{"formula": "Ni3In", "sg": "P63/mmc", "case": "Mg substituting for Ni, 1 in 18", "xc": "GGA-PBEsol", "substitution energy [eV]": -0.17}
{"formula": "O'3-NaNiO2", "sg": "C2/m", "xc": "LDA", "net moment [μB per atom]": 0.25}